Computed values

Hf2Zn3Ga [Fmmm] by r2SCAN meta-GGA => formation energy from the elements -0.38 eV/atom
Li3MnV(PO4)2F2 [P-1] by r2SCAN+U => formation energy from the elements -2.67 eV/atom